crystal & space group & functional & lattice constant a [Å] & lattice constant c [Å] & density [g/cm³] & mean distance to the nearest neighbour [Å] & shortest distance from N to its first shell of neighbours [Å] & longest distance from N to its first shell of neighbours [Å] \\
\hline
trigonal InAl5N6 & P3m1 & PBEsol & 3.175 & 15.46 & 4.108 & 1.907 & 1.876 & 2.059 \\